compound, symmetry, case, theory, remark, result
"tetragonal SrTiO3(001) with a TiO2 top layer, originally bare, after O-to-Cl substitution of 5.0 O per nm² at 2 Cl per replaced O", -, 1.21 nm² cell, r2SCAN+rVV10, "a rebuilt layer, which a real surface needn't reach; from a provisional projection", bond-averaged ICOHP before surface treatment for the retained back bonds to oxygen of a raised surface strontium atom binding 5 added Cl -0.65 eV; ⟨ICOHP⟩ of intact Sr–O back bonds after modification (lifted surface Sr carrying 5 added Cl) -0.68 eV
elementary step Si3H8* → SiH3SiHSiH3* + H* on the Co/Si-terminated CoSi(100) surface precovered by 2.6 acac nm⁻², -, "1.56 nm² cell, acac: acetylacetonate", RPBE//rev-vdW-DF2, -, "activation energy of the reverse reaction from the separately adsorbed products 0.31 eV; transition-state level on the energy profile, with the gas-phase reactant as zero -0.03 eV"
aqueous cleavage of the Si-N bond of Si(OPO(OH)2)(OH)2-NHSiH3 (a cluster model of nitride in phosphoric acid) by HF with H3PO4, -, "3 further explicit waters, etchant at 1 mol/L, its parts already together, associative path", ωB97M-V/SMD//B3LYP-D4, this method missed its lab check; the change with temperature is unreliable; ωB97M-V's Si-N barriers are far below those from measured etch rates, "Gibbs free energy barrier at 80 °C (largest rise from the reactants or any preceding minimum, including off-path minima) 63.9 kJ/mol; log10(k_Eyring/s⁻¹) per bond at 80 °C with 1 mol/L pre-associated etchant 3.4; Gibbs free energy barrier at 160 °C (largest rise from the reactants or any preceding minimum, including off-path minima) 64.4 kJ/mol; log10(k_Eyring/s⁻¹) per bond at 160 °C with 1 mol/L pre-associated etchant 5.2"
"indium gallium oxide (amorphous, 2 In per 1 Ga)", -, "In atom (neighbours O at 2.09, 2.11, 2.15, 2.16, 2.24 and 2.34 Å; nearest metal Ga at 3.10 Å), defect-free, quenched sample 5", HSE06 ΔSCF on r2SCAN geometries, not checked against measurements; a learned potential made the glass, In 3d XPS binding energy shift vs. the mean over In atoms in the defect-free film -0.32 eV
Ga solute at the Σ9(114)[1-10] STGB in bcc Mo, -, one solute atom per 0.84 nm², RPBE, only its sign in r2SCAN was checked against measurements, "change in ideal work of separation per segregant atom, Rice-Wang thermodynamic model, segregant remaining at its as-fractured site (negative if embrittling) -1.06 eV"
amorphous In-Zn oxide (In:Zn = 1:2), -, "O atom (bonded to 2 In and 2 Zn; 2.94 Å from the defect) at interstitial H (charge +1; as a hydroxyl; nearest metals Zn at 2.4 Å, Zn at 2.5 Å, Zn at 2.5 Å, In at 2.6 Å and Zn at 2.6 Å)", LAK on r2SCAN geometries, such values missed their lab check; a learned potential made the glass, oxygen-17 quadrupolar coupling C_Q 1.87 MHz
reaction Zr(CH3CH(CH2)CH3)I3* + H* → ZrI3* + CH3CH(CH3)CH3* on Al-terminated D023-ZrAl3(110), -, -, rev-vdW-DF2, this method puts whole depositions too far uphill, reaction energy for separately adsorbed reactants and products -0.02 eV
"zinc- and silicon-codoped wurtzite AlN, with 16.7% and 16.7% of cation sites occupied, respectively", -, "(0001) film at -2% biaxial strain, one quasi-random Al32Zn8Si8N48 cell, uniform polarization reversal through the layered hexagonal structure", r2SCAN+rVV10, this method missed its lab check; real films switch at far lower fields, "ideal coercive field from the steepest point of the switching energy profile, forward 54.4 MV/cm; intrinsic coercive field from the maximum slope of the switching path, backward 56.0 MV/cm"
the aqueous oxidation of the In-P bond of InCl2(H2O)-PH2 (a cluster model of InP) by Br2, -, "3 further explicit waters, etchant at 1 mol/L, multistep oxidation", ωB97M-V/SMD//B3LYP-D4, "this method missed its lab check; rough, as its top isn't a saddle; the metal has fewer neighbors than in many solids, so may react far more easily than its film; the metal may hold too few waters; ωB97M-V's barriers on metals are below measured ones", contribution of the gas-phase electronic energy to Δ‡G at T = 25 °C -93.2 kJ/mol; continuum solvation correction ΔΔG_solv to the free-energy barrier at 25 °C 44.1 kJ/mol; thermal enthalpy term ΔH‡_therm of the Gibbs energy of activation at 25 °C -1.4 kJ/mol
CH2C(O)CHC(O)O* + O* → CHC(O)CHC(O)O* + OH* step on the (100) surface of Rh, -, -, RPBE//rev-vdW-DF2, -, "ETS − EIS, with the reactants adsorbed separately as the initial state 1.37 eV"
ordered Sc0.125Al0.875N, #8, "K incorporated on the Al sublattice, an ordered alloy, on the 2a site with 4 N neighbours at a mean 1.91 Å", r2SCAN with HSE06 band edges + a polaron self-interaction correction, a lower state may be missing; such peaks were too low in GaN, peak emission energy Eem for electron capture at charge -1 (if radiative) 2.12 eV
reaction Si3H8* → SiH3SiH2SiH2* + H* on Si-terminated IrSi(011) (axes b < a < c) precovered with 7.6 Si per nm², -, 1.57 nm² cell, harmonic transition-state theory on optB88-vdW//rev-vdW-DF2, the same calculation in rev-vdW-DF2 missed its lab check on clean surfaces' barriers, "log₁₀ of the forward rate constant kf (s⁻¹) at 200 °C 7.2; log₁₀ of the forward rate constant kf (s⁻¹) at 300 °C 8.0; log₁₀ of the forward rate constant kf (s⁻¹) at 400 °C 8.6; log10 of the reverse rate constant in s⁻¹ at 300 °C, per site at unit coverages 0.1; log10 of the reactive uptake coefficient per gas-surface collision at T = 300 °C -3.1"
ordered Ga0.25Al0.75P, #215, "Pt incorporated on the Ga sublattice, an ordered alloy", HSE06 hybrid DFT, -, highest thermodynamically stable charge state 1 e; lowest value of q among the stable charge states -2 e
O/W(110) at a coverage of 10.6 atoms/nm², -, "recoil ejection of W from the surface, kick along the outward normal to the W atom, which has 10 W-W and 3 W-O bonds to the surface and lies 1.16 Å below the highest atom, 0.85 nm² cell at 0 K, one trajectory after a recoil of 17.97 eV", r2SCAN molecular dynamics, -, restoring force F acting on the recoiling W atom at 13.65 fs 6.09 eV/Å; restoring force F acting on the recoiling W atom at 25.17 fs 2.34 eV/Å; restoring force F acting on the recoiling W atom at 39.76 fs 2.87 eV/Å; restoring force F acting on the recoiling W atom at 52.59 fs 3.61 eV/Å; restoring force F acting on the recoiling W atom at 69.16 fs 3.54 eV/Å; restoring force F acting on the recoiling W atom at 86.98 fs 5.98 eV/Å
"indium zinc oxide (amorphous, 5 In per 1 Zn)", -, "O atom (bonded to 4 In; 3.02 Å from the defect) at an O vacancy (charge +2; the missing O was bonded to 2 In and 1 Zn; nearest metals Zn at 2.3 Å, In at 2.5 Å, In at 2.9 Å, Zn at 3.2 Å and In at 3.2 Å)", r2SCAN meta-GGA, "such values missed their lab check; a learned potential made the glass; the sign means little, as η is near 1", oxygen-17 quadrupolar coupling C_Q 1.97 MHz; asymmetry parameter of the nuclear quadrupole interaction 1
bilayer of GaSe-type Ga2SSe (Se-Ga-Ga-S from the bottom) on GaSe in AbbA CbbC stacking, -, "sites lettered from the bottom, anions in capitals, strained to a common lattice", HSE06-D3(BJ) on r2SCAN+rVV10 geometries, "not checked against measurements; sensitive to the layer spacing, which this method didn't relax", energy relative to AbbA BaaB stacking -1.66 meV per unit cell
"aqueous conversion of [VO2(C2H5NO2)2(H2O)]⁺ (trigonal bipyramidal, singlet, ligand bound by 2 carboxyl O, protonated at amine N ×2) to [VO(C2H5NO2)2(OH)2(H2O)]⁺ (octahedral, singlet, ligand bound by 2 carboxyl O, protonated at amine N ×2)", -, "balanced by liquid water; ligand, in any protonation state: glycinate", ωB97M-V/SMD//B3LYP-D4 with no outer waters, not checked against measurements, standard ΔG at 25 °C 9.9 kJ/mol
adsorbate-free Al (111) facet, -, "surface Al atom (bonded to 8 Al, and to W of the adsorbate; 0.1 Å below the adsorbate-free surface's top heavy atom) beside the adsorbed product of the step WCl4* → WCl3* + Cl* (earlier: WCl5 dissociates at its bond to Cl), coverage 0.91 per nm²", r2SCAN on r2SCAN+rVV10 geometries, the product may have lower forms, "ground-state QTAIM charge of Al 0.94 e; final-state Bader charge of Al, including the core-hole charge -1.32 e"
reaction AlH(dmap)* → Al(dmap)* + H* on Al/Cu-terminated η2-CuAl(001) (axes b < c < a), -, dmap: 1-dimethylamino-2-propoxide, optB88-vdW//rev-vdW-DF2, the same calculation in rev-vdW-DF2 missed its lab check, energy barrier for the surface reaction from the adsorbed initial state 0.71 eV
initially clean monoclinic HfO2(-111) with 6.9 S per nm² substituted for O, -, "recoil ejection of HfS from the surface, kick along the outward normal to the group HfS as a whole with ligands that it shared with its neighbours, which has 4 Hf-S and 1 S-Hf bonds to the surface and whose Hf lies 1.21 Å below the highest atom, 1.31 nm² cell at 0 K", PBEsol on r2SCAN geometries, not checked against measurements, frozen-fragment dissociation energy for loss of neutral HfS 12.97 eV
C-type Y2O3, -, "complex formed by Al incorporated on the Y sublattice and an interstitial H atom, charge 0, spin 1/2, on the Y site with 6 O at a mean 2.28 Å, about C1 symmetry, nucleus: O with 4 Y at 2.25 to 2.29 Å, 2.59 Å from the atom with the most spin", HSE06 hybrid DFT, this charge is never the stable one, PAW-sphere p spin population of the atom 0.032 electrons
"gallium zinc oxide (amorphous, 1 Ga per 5 Zn)", -, "Zn atom (bonded to 5 O; to 4 O without the defect; 3.57 Å from the defect) at an O vacancy (charge 0; the missing O was bonded to 1 Ga and 2 Zn; nearest metals Zn at 1.6 Å, Zn at 1.6 Å, Ga at 1.6 Å, Zn at 3.2 Å and Zn at 3.4 Å)", r2SCAN meta-GGA, such values missed their lab check; a learned potential made the glass, ⁶⁷Zn quadrupole coupling C_Q (eQV_zz/h) -21.8 MHz; asymmetry parameter of the nuclear quadrupole interaction 0.57
Nb(110) (clean surface), -, "ordered monolayer of the carboxylic acid C9H18O2 (R-COOH → RCOO* + ½ H2, R = octyl), 5.21 molecules per nm², 2 per cell", rev-vdW-DF2, "this kind of calculation missed its lab check; a carboxylate has bent over, and binds through its carbon too", "monolayer thickness d between the uppermost atoms of the uncoated substrate and of the molecules, neglecting H 12.1 Å"
amorphous In-Ga-Zn-O (In:Ga:Zn = 3:1:1), -, "H atom (neighbours Ga at 1.66 Å (which has 4 O), In at 1.99 Å (4 O); nearest O at 2.56 and 2.69 Å) at an O vacancy holding one H (charge +1; as H on metal; the missing O was bonded to 2 In and 1 Ga; nearest metals Ga at 1.8 Å, In at 2.1 Å, In at 2.6 Å, In at 3.2 Å and In at 3.7 Å)", HSE06 on r2SCAN geometries, "such values missed their lab check, which had only other elements; a learned potential made the glass", ²H quadrupole coupling C_Q (eQV_zz/h) 0.057 MHz; asymmetry parameter of the nuclear quadrupole interaction 0.52